DFT results

Se (Cmcm), (001) surface, 11.3 Å film by HSE06 (remark: doubtful: it includes the strain energy of another functional's geometry) → surface energy -0.4 J m-2; vs measured: Se (P3121): mean surface energy = 0.291 J/m² (sessile drop)
CrFeRh₁₄ (P4/mmm), substitutional ruthenium impurity at the rhodium site (Ru_Rh) (site 2 of 5), 1 in 28 by PET-OMat-S (machine-learned potential) → substitution energy E_sub 0.1 eV